First-principles data

Calculations on Zr4PtCu (space group I422) with DFT-PBEsol (remark: without LO-TO splitting) yield a highest zone-center phonon frequency of 243 cm-1. Calculations on CaPdAlSi2 (space group I-4m2) with hybrid DFT (HSE06) (remark: without LO-TO splitting) yield a highest zone-center phonon frequency of 449 cm-1. Calculations on YSc2GaN4 (space group Cmmm) ((001) in-plane biaxial strain of -2.4%) with PET-OMat-S (machine-learned potential) (remark: without LO-TO splitting) yield a highest zone-center phonon frequency of 621 cm-1. Calculations on HfPt2Au (space group I4/mmm) ((001) in-plane biaxial strain of -1%) with DFT (r2SCAN) (remark: without LO-TO splitting) yield a highest zone-center phonon frequency of 153 cm-1.